Computed values

Q: What does RPBE give for the (110) surface of La3Ni3Sn4 (I-43d) (slab: large)?
A: The DFT-RPBE adsorption energy E_ads of C is 2.52 eV, the DFT-RPBE adsorption energy E_ads of O is -1.52 eV and the RPBE adsorption energy difference E_ads(C) − E_ads(O) is 4.05 eV.